Computed values

WC predicts that ordered Hf0.5Zr0.5N [C2/m, monoclinic] (remark: doubtful: it includes the strain energy of another functional's geometry) has a ΔHf of -2.16 eV atom⁻¹.
LDA gives ordered TiRhSb0.75As0.25 [P-43m, cubic] (remark: doubtful: it includes the strain energy of another functional's geometry) a ΔHf of -0.85 eV atom⁻¹.